Within PBEsol, Co₃Pt₂Si₁₀ (space group C2/m) is found to have a mean distance from the Pt site to its 8 nearest neighbours of 2.477 Å.